First-principles data

r²SCAN gives Sr3Ir2O7 in C2/c a volume of 13.2 Å³ per atom. r2SCAN+rVV10 gives As3 Bi1 O6 in P-3, no. 147 a volume of 17.1 Å³ per atom. r²SCAN predicts that C4 Hf1 W3 in R3m, no. 160 has a volume of 10.7 Å³ per atom. r2SCAN+rVV10 gives O5 Ti1 Y2 in C2/c, no. 15 a volume of 12.9 Å³ per atom.